First-principles data

compound; symmetry; functional; remark; magnetic moment [μB/atom]
monoclinic SrSb2O6; C2/m, monoclinic; hybrid DFT (HSE06); -; 0.00
rhombohedral Na2AgInF6; R3, rhombohedral; hybrid DFT (HSE06); -; 0.00
monoclinic ScAu4; C2/c, monoclinic; DFT (r2SCAN); -; 0.00
trigonal Ni2HfS2; P-3m1, trigonal; DFT (r2SCAN); -; 0.00
orthorhombic BaPbSn2O6; Imm2, orthorhombic; DFT (r2SCAN); -; 0.00
tetragonal KH4Cl5; I-42m, tetragonal; r2SCAN+rVV10; -; 0.00
tetragonal Na5As2H; P4mm, tetragonal; DFT (PBEsol); -; 0.00
CuSb; P63/mmc; DFT (PBEsol); -; 0.00
monoclinic Li2SnO3; C2/c; DFT (r2SCAN); -; 0.00
rhombohedral Li2In3; R-3m, rhombohedral; DFT (r2SCAN); -; 0.00
LiMg2Zn3; P63/mmc; DFT (r2SCAN); -; 0.00
orthorhombic ordered ZnSe0.5S0.5; Cmmm, orthorhombic; hybrid DFT (HSE06); -; 0.00
trigonal LiAg2; P-3m1, trigonal; r2SCAN+rVV10; -; 0.00
tetragonal Ge2SbTe2; I4/mmm, tetragonal; DFT (r2SCAN); -; 0.00
tetragonal BeGeP2; I-42d, tetragonal; DFT (r2SCAN); -; 0.00
cubic Ba2ZnTeO6; Fm-3m, cubic; DFT (r2SCAN); -; 0.00
rhombohedral LiCu3S8; R-3, rhombohedral; DFT (PBEsol); -; 0.00
TlSr2NbO6; P21/c; DFT (r2SCAN); -; 0.00
orthorhombic TiWS5; Pmn2_1, orthorhombic; r2SCAN+rVV10; -; 0.00
Ge2Sb2Te5; R-3m; r2SCAN+D4; -; 0.00
trigonal GeAsSe; P-3m1, trigonal; r2SCAN+rVV10; -; 0.00
hexagonal TbHgPb; P-62m, hexagonal; DFT (r2SCAN); 4f moments left out; 0.00
tetragonal ThPoO4; P4/mmm, tetragonal; DFT (r2SCAN); -; 0.00
orthorhombic Ra2CuHg; Amm2, orthorhombic; DFT (r2SCAN); -; 0.00